First-principles data

(101) surface of α-cristobalite SiO₂ with 4.9 F/nm², etch step (*O)SiF3 + CH3F(g) → *OCH3 + SiF4(g) (CH3F breaking the last Si-O back bond; once the site has reacted with 2 HF), 1.63 nm² slab cell
functional: rev-vdW-DF2//r²SCAN+rVV10
remark: not checked against measurements
adsorption energy before reaction (negative if bound): -0.37 eV
reaction energy (from the separated reactants to the separated products): -0.34 eV
reaction energy (from the separated reactants to the adsorbed products, before desorption): -0.46 eV
desorption energy of the gaseous product: 0.12 eV

hydrogen-covered silicon (001)-2×1 surface containing nonrebonded SB steps, reaction Si2H6(g) + H* → Si2H5* + H2(g) (exchange with a surface group; the molecule's Si atom gives one of its own H atoms to the leaving group, and takes the surface's) at a surface Si atom at a step's edge, in-plane supercell area 4.73 nm²
functional: ωB97M-V//r²SCAN+rVV10 with a CCSD(T) cluster correction
remark: not checked against measurements
adsorption energy before reaction (negative if bound): -0.39 eV
reaction energy (from the separated reactants to the separated products): -0.18 eV
reaction energy (from the separated reactants to the adsorbed products, before desorption): -0.21 eV
desorption energy of the gaseous product: 0.03 eV